DFT results

Q: What does r2SCAN+rVV10 give for amorphous As33Se53S14 (remark: a learned potential made the glass; this method failed its lab check; its conductivities tend to be low)?
A: The κ_AF(600 K) is 0.152 W/m-K.

Q: What does r2SCAN+rVV10 give for amorphous Al0.54Y0.46O1.245N0.17 (remark: a learned potential made the glass; this method failed its lab check; its conductivities tend to be low)?
A: The κ_AF(100 K) is 0.443 W/m-K, the κ_AF(150 K) is 0.633 W/m-K, the κ_AF(200 K) is 0.771 W/m-K, the κ_AF(250 K) is 0.870 W/m-K, the κ_AF(400 K) is 1.03 W/m-K and the κ_AF(500 K) is 1.08 W/m-K.

Task: estimate the r2SCAN+rVV10 result for amorphous Ge17Si15As8Se60 (remark: a learned potential made the glass; this method failed its lab check; its conductivities tend to be low).
Answer: κ_AF(600 K) 0.159 W/m-K

Task: estimate the r2SCAN+rVV10 result for amorphous 83.7ZrO2–12.2Ta2O5–4.1Lu2O3 (mol%) (remark: a learned potential made the glass; this method failed its lab check; its conductivities tend to be low).
Answer: κ_AF(100 K) 0.440 W/m-K, κ_AF(150 K) 0.622 W/m-K, κ_AF(200 K) 0.755 W/m-K, κ_AF(250 K) 0.849 W/m-K, κ_AF(400 K) 0.999 W/m-K and κ_AF(500 K) 1.05 W/m-K

Task: estimate the r2SCAN+rVV10 result for amorphous As32In5Se63 (remark: a learned potential made the glass; this method failed its lab check; its conductivities tend to be low).
Answer: κ_AF(600 K) 0.154 W/m-K

Q: What does r2SCAN+rVV10 give for amorphous As50Sn15Sb5Te30 (remark: a learned potential made the glass; this method failed its lab check; its conductivities tend to be low)?
A: The κ_AF(600 K) is 0.166 W/m-K.

Task: estimate the r2SCAN+rVV10 result for amorphous 82ZnO–9.3In2O3–8.7SnO2 (mol%) (remark: a learned potential made the glass; this method failed its lab check; its conductivities tend to be low).
Answer: κ_AF(600 K) 0.881 W/m-K

Q: What does r2SCAN+rVV10 give for amorphous Sb19Si18Te63 (remark: a learned potential made the glass; this method failed its lab check; its conductivities tend to be low)?
A: The κ_AF(100 K) is 0.117 W/m-K, the κ_AF(150 K) is 0.121 W/m-K, the κ_AF(200 K) is 0.123 W/m-K, the κ_AF(250 K) is 0.124 W/m-K, the κ_AF(400 K) is 0.125 W/m-K and the κ_AF(500 K) is 0.125 W/m-K.

Task: estimate the r2SCAN+rVV10 result for amorphous 39.9Al2O3–32.2SiO2–28MgO (mol%) (remark: a learned potential made the glass; this method failed its lab check; its conductivities tend to be low).
Answer: κ_AF(100 K) 0.530 W/m-K, κ_AF(150 K) 0.809 W/m-K, κ_AF(200 K) 1.02 W/m-K, κ_AF(250 K) 1.16 W/m-K, κ_AF(400 K) 1.41 W/m-K and κ_AF(500 K) 1.49 W/m-K

Q: What does r2SCAN+rVV10 give for amorphous Ge40In17Te43 (remark: a learned potential made the glass; this method failed its lab check; its conductivities tend to be low)?
A: The κ_AF(600 K) is 0.180 W/m-K.

Task: estimate the r2SCAN+rVV10 result for amorphous 79ZrO2–21TiO2 (mol%) (remark: a learned potential made the glass; this method failed its lab check; its conductivities tend to be low).
Answer: κ_AF(100 K) 0.501 W/m-K, κ_AF(150 K) 0.730 W/m-K, κ_AF(200 K) 0.894 W/m-K, κ_AF(250 K) 1.01 W/m-K, κ_AF(400 K) 1.19 W/m-K and κ_AF(500 K) 1.24 W/m-K

Task: estimate the r2SCAN+rVV10 result for amorphous Y0.7Al0.11Zr0.1Hf0.09O1.324N0.181 (remark: a learned potential made the glass; this method failed its lab check; its conductivities tend to be low).
Answer: κ_AF(100 K) 0.466 W/m-K, κ_AF(150 K) 0.636 W/m-K, κ_AF(200 K) 0.753 W/m-K, κ_AF(250 K) 0.831 W/m-K, κ_AF(400 K) 0.950 W/m-K and κ_AF(500 K) 0.985 W/m-K

Q: What does r2SCAN+rVV10 give for amorphous Ga19Si11Te51Se19 (remark: a learned potential made the glass; this method failed its lab check; its conductivities tend to be low)?
A: The κ_AF(600 K) is 0.121 W/m-K.

Q: What does r2SCAN+rVV10 give for amorphous Si69P21Sr10 oxide (remark: a learned potential made the glass; the cells have voids; this method failed its lab check; its conductivities tend to be low)?
A: The κ_AF(100 K) is 0.394 W/m-K, the κ_AF(150 K) is 0.532 W/m-K, the κ_AF(200 K) is 0.628 W/m-K, the κ_AF(250 K) is 0.699 W/m-K, the κ_AF(400 K) is 0.829 W/m-K and the κ_AF(500 K) is 0.877 W/m-K.

Task: estimate the r2SCAN+rVV10 result for amorphous 27.7Al2O3–18.2K2O–30.7CaO–23.4SiO2 (mol%) (remark: a learned potential made the glass; this method failed its lab check; its conductivities tend to be low).
Answer: κ_AF(600 K) 0.867 W/m-K

Q: What does r2SCAN+rVV10 give for amorphous 72HfO2–28WO3 (mol%) (remark: a learned potential made the glass; this method failed its lab check; its conductivities tend to be low)?
A: The κ_AF(100 K) is 0.343 W/m-K, the κ_AF(150 K) is 0.463 W/m-K, the κ_AF(200 K) is 0.554 W/m-K, the κ_AF(250 K) is 0.621 W/m-K, the κ_AF(400 K) is 0.737 W/m-K and the κ_AF(500 K) is 0.774 W/m-K.

Q: What does r2SCAN+rVV10 give for amorphous 91.3SiO2–8.7Na2O (mol%) (remark: a learned potential made the glass; this method failed its lab check; its conductivities tend to be low)?
A: The κ_AF(600 K) is 1.09 W/m-K.

Q: What does r2SCAN+rVV10 give for amorphous 66.7SiO2–20.3CaO–9.6P2O5–3.4Al2O3 (mol%) (remark: a learned potential made the glass; this method failed its lab check; its conductivities tend to be low)?
A: The κ_AF(100 K) is 0.410 W/m-K, the κ_AF(150 K) is 0.555 W/m-K, the κ_AF(200 K) is 0.655 W/m-K, the κ_AF(250 K) is 0.726 W/m-K, the κ_AF(400 K) is 0.855 W/m-K and the κ_AF(500 K) is 0.903 W/m-K.

Task: estimate the r2SCAN+rVV10 result for amorphous Ge19As17Se64 (remark: a learned potential made the glass; this method failed its lab check; its conductivities tend to be low).
Answer: κ_AF(600 K) 0.139 W/m-K

Q: What does r2SCAN+rVV10 give for amorphous 94Ta2O5–6Ga2O3 (mol%) (remark: a learned potential made the glass; this method failed its lab check; its conductivities tend to be low)?
A: The κ_AF(600 K) is 0.766 W/m-K.

Task: estimate the r2SCAN+rVV10 result for amorphous 72HfO2–22.2SiO2–5.8La2O3 (mol%) (remark: a learned potential made the glass; this method failed its lab check; its conductivities tend to be low).
Answer: κ_AF(100 K) 0.366 W/m-K, κ_AF(150 K) 0.498 W/m-K, κ_AF(200 K) 0.597 W/m-K, κ_AF(250 K) 0.670 W/m-K, κ_AF(400 K) 0.790 W/m-K and κ_AF(500 K) 0.828 W/m-K

Q: What does r2SCAN+rVV10 give for amorphous Ge11Se89 (remark: a learned potential made the glass; this method failed its lab check; its conductivities tend to be low)?
A: The κ_AF(100 K) is 0.119 W/m-K, the κ_AF(150 K) is 0.124 W/m-K, the κ_AF(200 K) is 0.127 W/m-K, the κ_AF(250 K) is 0.128 W/m-K, the κ_AF(400 K) is 0.129 W/m-K and the κ_AF(500 K) is 0.130 W/m-K.

Task: estimate the r2SCAN+rVV10 result for amorphous Si71H24B5 at 1.995 g/cm³ (remark: a learned potential made the glass; the alloy has partly unmixed; this method failed its lab check; its conductivities tend to be low).
Answer: κ_AF(600 K) 0.594 W/m-K

Task: estimate the r2SCAN+rVV10 result for amorphous 50ZrO2–33TiO2–17WO3 (mol%) (remark: a learned potential made the glass; this method failed its lab check; its conductivities tend to be low).
Answer: κ_AF(600 K) 1.12 W/m-K

Task: estimate the r2SCAN+rVV10 result for amorphous Hf0.64Sr0.22Sc0.14O1.286N0.282 (remark: a learned potential made the glass; this method failed its lab check; its conductivities tend to be low).
Answer: κ_AF(100 K) 0.384 W/m-K, κ_AF(150 K) 0.511 W/m-K, κ_AF(200 K) 0.605 W/m-K, κ_AF(250 K) 0.672 W/m-K, κ_AF(400 K) 0.778 W/m-K and κ_AF(500 K) 0.811 W/m-K

Q: What does r2SCAN+rVV10 give for amorphous 71SnO2–18.7Ga2O3–10.3Al2O3 (mol%) (remark: a learned potential made the glass; this method failed its lab check; its conductivities tend to be low)?
A: The κ_AF(100 K) is 0.422 W/m-K, the κ_AF(150 K) is 0.579 W/m-K, the κ_AF(200 K) is 0.692 W/m-K, the κ_AF(250 K) is 0.772 W/m-K, the κ_AF(400 K) is 0.902 W/m-K and the κ_AF(500 K) is 0.942 W/m-K.

Q: What does r2SCAN+rVV10 give for amorphous Al0.45Si0.3Y0.25O1.37N0.187 (remark: a learned potential made the glass; this method failed its lab check; its conductivities tend to be low)?
A: The κ_AF(100 K) is 0.439 W/m-K, the κ_AF(150 K) is 0.641 W/m-K, the κ_AF(200 K) is 0.789 W/m-K, the κ_AF(250 K) is 0.897 W/m-K, the κ_AF(400 K) is 1.08 W/m-K and the κ_AF(500 K) is 1.14 W/m-K.

Task: estimate the r2SCAN+rVV10 result for amorphous 85SiO2–15TiO2 (mol%) (remark: a learned potential made the glass; this method failed its lab check; its conductivities tend to be low).
Answer: κ_AF(100 K) 0.468 W/m-K, κ_AF(150 K) 0.635 W/m-K, κ_AF(200 K) 0.748 W/m-K, κ_AF(250 K) 0.829 W/m-K, κ_AF(400 K) 0.975 W/m-K and κ_AF(500 K) 1.03 W/m-K

Q: What does r2SCAN+rVV10 give for amorphous As16Te58Se26 (remark: a learned potential made the glass; this method failed its lab check; its conductivities tend to be low)?
A: The κ_AF(600 K) is 0.138 W/m-K.

Task: estimate the r2SCAN+rVV10 result for amorphous 35.2Ta2O5–31TiO2–28.2GeO2–5.6Nb2O5 (mol%) (remark: a learned potential made the glass; this method failed its lab check; its conductivities tend to be low).
Answer: κ_AF(600 K) 0.794 W/m-K

Task: estimate the r2SCAN+rVV10 result for amorphous 72.4Ta2O5–27.6HfO2 (mol%) (remark: a learned potential made the glass; this method failed its lab check; its conductivities tend to be low).
Answer: κ_AF(100 K) 0.368 W/m-K, κ_AF(150 K) 0.493 W/m-K, κ_AF(200 K) 0.584 W/m-K, κ_AF(250 K) 0.651 W/m-K, κ_AF(400 K) 0.767 W/m-K and κ_AF(500 K) 0.805 W/m-K

Task: estimate the r2SCAN+rVV10 result for amorphous Zn62W20Ge18 oxide (remark: a learned potential made the glass; this method failed its lab check; its conductivities tend to be low).
Answer: κ_AF(100 K) 0.394 W/m-K, κ_AF(150 K) 0.498 W/m-K, κ_AF(200 K) 0.565 W/m-K, κ_AF(250 K) 0.611 W/m-K, κ_AF(400 K) 0.686 W/m-K and κ_AF(500 K) 0.709 W/m-K